Calculated properties

Formula  Space group  System  Method  Remark  Result
S on the Si site at the coincidence interface between tetragonal MoSi2(110) and N-terminated TaN(0001) in the WC structure  -  most open Si site, solute density 1/0.71 nm⁻², coincidence cell 4:9, twist 0.1°, ε(TaN) = 2.8%, 2.5%  r²SCAN  not checked against measurements; an idealized interface, with no sites tried inside the TaN  segregation energy relative to a substitutional site in bulk MoSi2 (negative = favorable segregation) -1.52 eV
defect complex of Sn_In and H near the interface of amorphous Al2O3 on amorphous In3GaZn2O8  -  6.6 Å into the a-In3GaZn2O8 from interface 1  r²SCAN  one site in one model; not checked against measurements  defect passivation energy, H2 molecule reference, mid-gap Fermi level of amorphous In3GaZn2O8 (negative = energy released) -1.41 eV
SiO2(0001) (α-quartz, 9.7 geminal silanols/nm²)  -  C atom (in C12H33HfN4; bonded to 3 H and N; 1.6 Å above the adsorbate-free surface's top heavy atom; one of 2 alike) of reacted Hf(NEtMe)4 (turned into C12H33HfN4 (with H from the slab, on O)), θ = 0.70 nm⁻²  PBEsol ΔSCF on r2SCAN+rVV10 geometries  its lab check passed, but had no case like this; other products may be lower  C 1s BE (vs. E_vac of the adsorbate-free surface, one-point calibration to experiment) 290.10 eV
cleavage of the Si–H bond in the Si(GeH3)2(OH)–H cluster model of SiGe by OH⁻ in aqueous solution  -  microsolvated by 3 extra waters, 1 mol/L etchant, associative route  ωB97M-V/C-PCM//B3LYP-D4  this method missed its lab check; the change with temperature is unreliable  log10 of the reaction rate per bond in 1/s from the Eyring equation at 80 °C with 1 M etchant 4.9
O vacancy with 2 of its neighboring O swapped for 2 N, near the a-HfO2/a-InGa3Zn2O8 interface  -  0.2 Å into the a-HfO2 from interface 1  HSE06  one site in one model; includes a wider rearrangement of the stack; a lower structure may be missing; the defect moves or rebonds away from this site; not checked against measurements  passivation energy relative to N2 and O2 molecular reservoirs (negative = exothermic), E_F at midgap of amorphous InGa3Zn2O8 7.10 eV
ligand detachment step Al(CH3CH(CH2)CH3)2F(ad) → Al(CH3CH(CH2)CH3)F(ad) + CH3CH(CH2)CH3(ad) on the Al-terminated gamma-TiAl(110) slab  -  -  r2SCAN+rVV10//rev-vdW-DF2  the same calculation in rev-vdW-DF2 missed its lab check; the slab's lower magnetic state isn't used  activation energy (E_a) relative to the adsorbed reactant state 0.16 eV; E_a,app (from the gas-phase reactant) -1.77 eV
H-covered Si(001)-2×1  -  band of the Si-B stretch of BH2 bonded to two Si (mixed with the wag of BH2 bonded to two Si; motion of the slab's own bonds; the higher in wavenumber of 2 such; one mode per cell) at the reacting site after the step BH3(g) + H* → BH2* + H2(g) (at a surface Si atom), 2.4 nm² cell  PBEsol  the product may have lower forms  ⟨d⟩ of the stretching bonds 1.927 Å
a free-standing (101) film of 3 cation layers cut from polar orthorhombic (Pca21) HfO2  -  polar axis c, bare, faces named by its polarization as cut  r2SCAN+rVV10  not checked against measurements  energy of the parent bulk crystal relative to the bulk monoclinic (P21/c) phase 44.8 meV per cation
NiAl (CsCl prototype) with Al replaced by Mn at the Σ5 [001](310) STGB  -  segregant areal density 1.29 nm^-2  PBEsol + Landauer transport  the same calculation in r2SCAN missed its lab check on pure metals' clean boundaries; what a magnetic solute adds depends strongly on the functional; may not be converged  spin-up resistance-area product 1.11 fΩ m²; spin-down specific resistance 1.27 fΩ m²
reaction Ti(N(CH3)2)3Cp(g) + 2/3 Si3H8(g) → TiSi2(s) + 3 CH3NCH2(g) + 5/2 C2H4(g) + 5/3 H2(g)  -  -  r2SCAN+rVV10//rev-vdW-DF2  this method missed its lab check, putting depositions too far uphill  E_elec(products) − E_elec(reactants) 4.19 eV; free energy change of the reaction at 200 °C, 1 bar of each gas 0.11 eV; free energy change of the reaction at 300 °C, 1 bar of each gas -0.68 eV; free energy change of the reaction at 400 °C, 1 bar of each gas -1.46 eV
F-43m SiGe containing 3.7×10²⁰ cm⁻³ of B_Ge defects (1.56% of Ge sites)  -  chemically ordered alloy, periodic neutral impurities, r2SCAN lattice of the undoped host, spin-orbit coupling neglected  TASK on r2SCAN geometries  not checked against measurements  shift of the valence band maximum on doping, referenced to the host atomic cores 0.037 eV; Bloch character retained by the valence band edge 99 %; fraction of the valence band edge state on boron 0.9 %; E_C(doped) − E_C(undoped) with the host cores aligned 0.022 eV; spectral weight retained by the conduction band edge 99 %; atom-projected weight of B at the conduction band edge E_C 0.2 %
amorphous ternary oxide containing gallium and zinc in a mole ratio of 5 to 1  -  O atom (bonded to 2 Ga and 1 Zn; 3.93 Å from the defect) at an O vacancy (charge +2; the missing O was bonded to 3 Ga and 1 Zn; nearest metals Ga at 2.1 Å, Ga at 2.3 Å, Ga at 2.8 Å, Zn at 2.9 Å and Ga at 3.1 Å)  HSE06 on r2SCAN geometries  such values missed their lab check; a learned potential made the glass; includes a lasting rearrangement of the glass  ¹⁷O quadrupole coupling constant (C_Q) 5.66 MHz
Ge (Fd-3m) with As on 0.781% of the Ge sites (3.4×10²⁰ cm⁻³)  -  periodic array of neutral dopants, at the undoped r2SCAN lattice, no spin-orbit coupling, conduction band edge taken at L  HSE06 on r2SCAN geometries  not checked against measurements  E_F − E_C (rigid-band approximation, undoped host at the same electron concentration) 0.293 eV; g(E_F) of the undoped host in the rigid-band model at equal electron concentration 2e+21 per eV per cm³
chlorine substituting for oxygen in amorphous indium gallium zinc oxide (In:Ga:Zn = 1:3:6)  -  -  HISS  a learned potential made the glass; not checked against measurements  site-to-site standard deviation of the oxygen vacancy filling energy (from ½Cl2, charge 0 → +1, E_F at the conduction band minimum) 0.88 eV; site-to-site standard deviation of the oxygen vacancy filling energy (from ½Cl2, charge +2 → +1, E_F at the conduction band minimum) 0.61 eV
gas-phase reaction Ti(OtBu)4 + H2 → TiH(OtBu)3 + tBuOH  -  -  ωB97M-V//PBE0-D3(BJ)  not checked against measurements  ΔH^‡ at 298 K for one step, referenced to isolated reactants 150.3 kJ/mol; Δ‡G (one step, 298 K, 1 bar, from separated reactants) 189 kJ/mol; Δ‡G (one step, 500 K, 1 bar, from separated reactants) 216 kJ/mol; Δ‡G (one step, 700 K, 1 bar, from separated reactants) 242 kJ/mol
gas-phase dissociative ionization e⁻ + Ga(O)Me → GaO⁺ + CH3 + 2 e⁻  -  -  CCSD(T)//ωB97X-D3(BJ)  not checked against measurements  thermodynamic threshold energy at 0 K 13.01 eV
step from cyclo[C(C(C)(CH3))CHCHC(CH2)CHCH]* and O* (initial state) to cyclo[C(C(C)(CH2))CHCHC(CH2)CHCH]* and OH* (final state) on the Ru(0001) facet  -  -  optB88-vdW//rev-vdW-DF2  the same calculation in rev-vdW-DF2 missed its lab check; the barrier may be too low, as DFT didn't follow the whole path  activation energy relative to the separately adsorbed reactants 1.55 eV
elementary step SiH2CH3* + * → CH3* + SiH2* on Mo(110)  -  -  harmonic transition-state theory on r2SCAN+rVV10//rev-vdW-DF2  the same calculation in rev-vdW-DF2 missed its lab check on barriers  base-10 logarithm of the forward reaction rate constant in s⁻¹ at 200 °C 0.7; base-10 logarithm of the forward reaction rate constant in s⁻¹ at 300 °C 2.6; base-10 logarithm of the forward reaction rate constant in s⁻¹ at 400 °C 4.0; base-10 logarithm of the per-site reverse rate constant in s⁻¹ at 300 °C and unit coverages 1.9
4H-SiC  No. 186  silicon vacancy defect paired with a bismuth-for-silicon substitution, ground-state configuration along the migration path  HSE06  a rival form or path lies close; not checked against measurements  relaxation volume ΔV_rel of the -2 charge state, Fermi energy at the valence band edge 5.6 Å3; trace of the relaxation volume tensor for q = -2, E_F at the CBM 4.8 Å3
Nb  Im-3m  Ge on Nb's site at the coherent twin boundary on (112), after sliding sideways from the ideal structure  RPBE on r2SCAN geometries  not checked against measurements; the reference site may not be converged  segregation energy at the site closest to the fault plane (negative = bound) -0.119 eV
dangling bond on Ge bonded to three Ge atoms near the interface of nitrogen-incorporated GeO2 on Ge(001)  -  located in Ge, interface 2 at a distance of 0.9 Å  r²SCAN  one site in one model; one charge is only metastable; the same calculation in HSE06 failed its lab check on Si and SiC  E_t − E_v (0/-1), Ge -0.14 eV
MnP-type NiSi  Pnma  Co on Ni's site next to a vacancy of Ni, in the lowest form on its migration path  PBEsol  a rival form or path lies close; not checked against measurements  relaxation volume -5.2 Å3
amorphous ternary oxide containing gallium and zinc in a mole ratio of 1 to 1  -  Zn atom (bonded to 4 O at 1.97 to 2.03 Å), defect-free, melt-quenched sample 2  HSE06 on r2SCAN geometries  such values missed their lab check; a learned potential made the glass  electric quadrupole interaction constant C_Q(⁶⁷Zn) 11.0 MHz
gaseous TeI4⁻  -  doublet, anion of: tellurium tetraiodide  ωB97X-D3(BJ)  -  Hirshfeld atomic charge of Te 0.23 e; lowest Hirshfeld partial charge on any I atom -0.32 e; Hirshfeld charge of the most positive iodine atom -0.30 e; Hirshfeld spin on Te 0.43; lowest integrated spin density on a single I atom (Hirshfeld partitioning) 0.13; maximum Hirshfeld net spin (α − β) at any one iodine centre 0.16
interstitial oxygen in amorphous indium gallium oxide (In:Ga = 1:1)  -  O_a–O_b peroxo species when q = 0, r(O_a–Ga) = 2.00 Å, r(O_a–In) = 2.16 Å, r(O_b–In) = 2.22, 2.34, 2.53 Å  r²SCAN  a learned potential made the glass; not checked against measurements, and a related check on crystals missed; one site in one model  transition level ε(0/2−) measured from the VBM 1.08 eV
gaseous GaMe(NHtBu)⁻  -  anion of: (tert-butylamido)(methyl)gallium  ωB97M-V//ωB97X-D3(BJ)  -  multiplicity of the most stable spin state 1
a-Si3N4 slab terminated by NH2 (4.3 nm⁻²) and NH (4.3 nm⁻²)  -  WF6 adsorbed on a full inhibitor layer of acetic acid (bound by AcOH + NH2* → C2H3O2* + NH3; 4.3 per nm²), less one molecule per cell,, 1.16 nm² of surface per supercell  transition-state theory on r2SCAN+rVV10  not checked against measurements; one patch of a glass that a learned potential made; the slab has a lower form; with estimated vibrations  molecular desorption activation energy from the local Arrhenius slope at 400 °C 0.80 eV; log10 of the desorption prefactor of the molecularly adsorbed species in s⁻¹ at 400 °C 17.2; common logarithm of k_des in s⁻¹ for the molecularly adsorbed species leaving intact at 250 °C 9.5; common logarithm of k_des in s⁻¹ for the molecularly adsorbed species leaving intact at 400 °C 11.2; common logarithm of k_des in s⁻¹ for the molecularly adsorbed species leaving intact at 550 °C 12.3
the reaction Al(CH3CH(CH2)CH3)I* → AlI* + CH3CH(CH2)CH3* on Al-terminated Al3Ta(110)  -  -  harmonic transition-state theory on r2SCAN+rVV10//rev-vdW-DF2  the same calculation in rev-vdW-DF2 missed its lab check on barriers; the surface itself rearranges  base-10 logarithm of the per-site reverse rate constant in s⁻¹ at 300 °C and unit coverages 12.9
clean m-ZrO2(-111)  -  reaction Zr* + 2 BBr3(g) → [2 B in Zr's place, with 2 Br adsorbed]* + ZrBr4(g) at a top Zr atom (originally bonded to 6 O), periodic surface cell, 1.33 nm² in area  ωB97M-V//r2SCAN+rVV10  not checked against measurements  ΔE of the conversion reaction -5.83 eV
aqueous [In(C3H2O4)2(H2O)2]⁻  -  octahedral, singlet, ligand bound by 4 carboxyl O; ligand, in any protonation state: malonate  B3LYP-D4/C-PCM with 12 explicit outer waters  -  mean indium–carboxyl oxygen bond length 2.161 Å; average In–OH₂ bond length 2.196 Å; total number of HBs donated to the outer solvating waters 4; number of H-bonds accepted from outer-shell waters 7
monoclinic (P21/c) ZrO2 with Ba on 3.12% of the cation sites and compensating vacancies on 1.56% of the O sites  -  clamped to the polar phase's (111) plane at +3% biaxial strain, in its own lowest orientation, one quasi-random Zr31BaO63 cell  r2SCAN+rVV10  -  effective coordination number of Ba 6.2; average first-shell bond length of Ba 2.586 Å; effective coordination number of Zr 6.6; average first-shell bond length of Zr 2.142 Å; effective coordination number of O 3.3; average first-shell bond length of O 2.142 Å
chlorine–yttrium neutral-atom pair in isolation  -  putative electronic ground state  scalar-relativistic r2SCAN  -  HOMO level at 0.2 Å separation -3.76 eV; HOMO level at 0.25 Å separation -3.76 eV; HOMO level at 0.3 Å separation -3.60 eV; HOMO level at 0.35 Å separation -3.42 eV; HOMO level at 0.4 Å separation -3.00 eV; HOMO level at 0.45 Å separation -5.67 eV